Calculated properties

[r2SCAN] Au2TaAl in P4mm: Au 5d electron count per atom (filled states) = 9.6, DOS-weighted average of E − EF over occupied Au 5d states = -5.27 eV, Ta 5d electron count per atom (filled states) = 4.2, DOS-weighted average of E − EF over occupied Ta 5d states = -2.57 eV, Al 3p electron count per atom (filled states) = 2.3, DOS-weighted average of E − EF over occupied Al 3p states = -4.50 eV
[r2SCAN] orthorhombic intermetallic MoPdPt in Pnma: Mo 4d electron count per atom (filled states) = 5.1, DOS-weighted average of E − EF over occupied Mo 4d states = -2.97 eV, Pd 4d electron count per atom (filled states) = 9.1, DOS-weighted average of E − EF over occupied Pd 4d states = -3.71 eV, Pt 5d electron count per atom (filled states) = 8.8, DOS-weighted average of E − EF over occupied Pt 5d states = -4.01 eV
[r2SCAN+rVV10] C40H32N2O2 in C2: C 2p electron count per atom (filled states) = 2.8, VBM-referenced center of mass of the occupied C 2p partial DOS = -5.20 eV, H 1s electron count per atom (filled states) = 0.7, VBM-referenced center of mass of the occupied H 1s partial DOS = -6.17 eV, O 2p electron count per atom (filled states) = 4.7, VBM-referenced center of mass of the occupied O 2p partial DOS = -4.74 eV
[r2SCAN] GaSiP3 in Pnma: Ga 4s electron count per atom (filled states) = 1.1, DOS-weighted average of E − EF over occupied Ga 4s states = -7.55 eV, Ga 4p electron count per atom (filled states) = 1.9, Si 3p electron count per atom (filled states) = 2.4, P 3p electron count per atom (filled states) = 3.6, DOS-weighted average of E − EF over occupied P 3p states = -4.21 eV
[r2SCAN+U] trigonal lithium manganese vanadium fluoride (LiMnVF6) in P321: Mn 3d electron count per atom (filled states) = 5.1, VBM-referenced center of mass of the occupied Mn 3d partial DOS = -2.04 eV, V 3d electron count per atom (filled states) = 2.9, VBM-referenced center of mass of the occupied V 3d partial DOS = -2.24 eV, F 2p electron count per atom (filled states) = 5.7, VBM-referenced center of mass of the occupied F 2p partial DOS = -4.78 eV
[r2SCAN] monoclinic hafnium gallium silicide (Hf2GaSi) in P21/m: Si 3p electron count per atom (filled states) = 2.9, DOS-weighted average of E − EF over occupied Si 3p states = -3.58 eV
[r2SCAN] Ti7P2S2 in Imm2: Ti 3d electron count per atom (filled states) = 3.1, DOS-weighted average of E − EF over occupied Ti 3d states = -1.90 eV, P 3p electron count per atom (filled states) = 3.9, DOS-weighted average of E − EF over occupied P 3p states = -4.09 eV, S 3p electron count per atom (filled states) = 4.5, DOS-weighted average of E − EF over occupied S 3p states = -6.30 eV
[r2SCAN] tetragonal intermetallic La2Mg in I4/mmm: La 5d electron count per atom (filled states) = 2.5, DOS-weighted average of E − EF over occupied La 5d states = -1.00 eV, La 4f electron count per atom (filled states) = 0.1, DOS-weighted average of E − EF over occupied La 4f states = -0.63 eV